Calculated properties

RuPtIn$_2$ (P4/mmm, #123) by HSE => calculated band gap 0.0 eV
K$_3$Na$_2$I$_3$Br$_2$ (I4/mmm, #139) by r2SCAN+rVV10 => energy above hull 81 meV/atom, cohesive energy 2.89 eV/atom, density 2.95 g/cm³, formation energy with spin-orbit coupling -1.645 eV/atom
YbAu$_2$ (I4/mmm, #139) by r²SCAN => largest spin moment within a sphere 0.34 μB
SrCaMgCl$_6$ (P$\bar{3}$1c, #163) by r2SCAN+rVV10 => electron density of states mass 0.43 m_e, effective density of conduction states at 300 K 7e+18 per cm³, distance to the next conduction band 0.50 eV, hole mass 3.7 m_e, hole density of states mass 8.1 m_e, effective density of valence states at 300 K 5.8e+20 per cm³